According to r2SCAN+U, monoclinic Sr3Cu4O8 in P21/c has a density of 5.21 g/cm³ and an energy above competing phases of -17 meV/atom.
According to DFT (r2SCAN), monoclinic KMgPO4 in P21 has a volume of 14.5 Å³ per atom.
According to r2SCAN+rVV10, tetragonal MgTlAlGeAs4 in I-4 has a bulk modulus of 62 GPa.
At the hybrid DFT (HSE06) level, SrLaTiN3 in C2/c shows a calculated least direct gap of 2.83 eV.
According to r2SCAN+rVV10, monoclinic Pd3Se4 in C2/m has a plasma frequency along a of 3.28 eV, a plasma frequency along b of 3.43 eV, a plasma frequency along c of 3.81 eV and a highest plasma frequency of any direction of 4.13 eV.
At the DFT (r2SCAN) level, orthorhombic TaAlSi(113) surface in Fdd2 shows a surface energy of 2.16 J/m².
According to hybrid DFT (HSE06), cubic KBaInWO6 in F-43m has a calculated least direct gap of 4.61 eV.
At the HSE06, on the structure from r2SCAN+rVV10 level, trigonal RbErHgCl6 in P312 shows an electronic permittivity in HSE06 of 2.74.
At the an independent-particle absorption spectrum (r2SCAN, shifted to HSE06's gap) level, AcZrNbO6 in P-31c (gap: HSE06, wavelength: 589, thickness: 500) shows a calculated height of the onset of absorption above the band gap of 0.24 eV, a refractive index at 589 nm of 2.05 and a birefringence at 589 nm of 0.079.
At the r2SCAN0 level, monoclinic Ba2Sr(BO3)2 in C2/c (remark: without LO-TO splitting) shows a top optical phonon of 1281 cm⁻¹.
At the r2SCAN+rVV10 level, orthorhombic ordered Hg0.5Cd1.5AsBr in Pmma shows a net moment of 0.00 μB per atom.
According to GW (G0W0@r2SCAN), orthorhombic SmRhS3 in Pnma (start: r²SCAN) (remark: 4f levels left out) has a calculated band gap of 1.40 eV.
According to r2SCAN+U, tetragonal FeAl2O4 in I41/amd has a net moment of 0.00 μB per atom.
At the DFT (r2SCAN) level, orthorhombic NiSc4N3 in Cmcm shows a density of 4.63 g/cm³, an energy above competing phases of 51 meV/atom, a cohesive energy of 6.08 eV/atom and a states at Fermi level of 0.23 per eV per atom.
At the hybrid DFT (HSE06) level, orthorhombic SiSeS in I212121 shows a calculated band gap of 3.52 eV.
At the DFT-PBEsol level, tetragonal Mg2Nb2Ag5In in P4mm shows a net moment of 0.00 μB per atom.